Simulation summary

- Dy2Au2In (space group P4/mbm): r2SCAN minimum over directions of the r2SCAN phonon-limited resistivity ρ at room temperature 29.18 μΩ·cm, ρ_max/ρ_min over crystal directions in r2SCAN 2.57, electrical resistivity due to phonon scattering at 77 K, calculated with Ziman's formula and the r2SCAN functional 11.06 μΩ·cm, temperature coefficient of resistivity (TCR) due to electron-phonon scattering at room temperature, calculated with r2SCAN 0.340 % per K, Drude scattering time τ at room temperature 6.4 fs, intraband plasma energy at the r2SCAN level 3.95 eV
- (1 0 9)-oriented Ta9Co8CuGa2Ge7 surface (space group I-4m2), without spin polarization: r2SCAN (remark: may be polar) E_surf 2.50 J m-2